RuCoCu2 [P4/mmm], (110) surface, 8.8 Å film / DFT (PBEsol) / D(E) averaged from about 0.2 eV below to about 0.2 eV above EF: 1.247 states/eV per atom / spin polarization around the Fermi energy: -18.15 % / maximum site-projected spin moment: 1.826 μB
Bi2TiO5 [Cmc21], P substitutional on O (PO) (1-fold site), 1 in 20 / DD-PBE0 / calculated largest gap near EF: 1.915 eV / calculated HOMO-LUMO energy gap ΔEHL: 1.915 eV / net spin magnetic moment per cell: 1 μB / maximum site-projected spin moment: 0.470 μB
magnesium orthovanadate [Cmce], Nb substitutional on vanadium (Nb_V), 1 in 4 / HSE03 / calculated largest gap near EF: 4.749 eV / calculated HOMO-LUMO energy gap ΔEHL: 4.749 eV; vs measured: undoped Mg3V2O8 (Cmce): optical gap = 3.85 eV (fundamental absorption boundary, optical absorption)
SrOs2O6 [P-31m], (11-20) surface, 10.6 Å film / HISS+SOC (remark: doubtful: it includes the strain energy of another functional's geometry) / γ_surf: 0.41 J m⁻²
dihafnium silicide [I4/mcm] / BLYP / D(E) averaged from about 0.4 eV below to about 0.4 eV above EF: 0.479 states/eV per atom
stannite Cu2CdGeSe4 [I-42m], I substituting for Se, 1 in 16 / r2SCAN meta-GGA / unit-cell parameter a: 5.806 angstrom / c lattice constant: 11.27 angstrom / average nearest-neighbor distance at the 4-coordinate dopant site: 2.798 angstrom / relative variation of the volume per atom: 2.779 %
V2MoAu [P4/nmm], (100)-oriented surface, 9.2 Å film / r2SCAN meta-GGA / D(E) averaged from about 0.2 eV below to about 0.2 eV above EF: 0.894 states/eV per atom
Hf3Zr3CoAlIn [P-6] / MACE-MPA-0 (machine-learned potential) / Debye temperature ΘD from the average sound velocity: 270.4 K
Sc4CuAuAg6 [I4mm] / r2SCAN meta-GGA / D(E) averaged from about 0.4 eV below to about 0.4 eV above EF: 0.356 states/eV per atom / energy relative to the composition-weighted average of Sc2AuAg3 and Sc2CuAg3 in their P4mm forms: 1.719 meV per atom
Ru2Rh2NiAl5, (110) slab, about 8 Å thick / DFT-LDA / calculated bandgap: 0.00 eV
Ca3Zn4 [C2/m], Li substitutional on Zn (LiZn) (8-fold site), 1 in 20 / r2SCAN+SOC / D(E) averaged from about 0.4 eV below to about 0.4 eV above EF: 0.648 states/eV per atom
In3AlP4 [R-3m], (11-20) surface, 9.5 Å film / r2SCAN+D4 / D(E) averaged from about 0.2 eV below to about 0.2 eV above EF: 0.257 states/eV per atom